Simulation summary

We ran r²SCAN on BiTaO4 (bismuth orthotantalate) in C2/c and found that its density ρ is 9.53 g/cm³, its E_compound − E_competing phases is 40 meV/atom and its cohesive energy per atom is 5.99 eV per atom. Experiment gives BiTaO4 (phase not stated) a density of 9.149 g/cm³ (from XRD lattice parameters).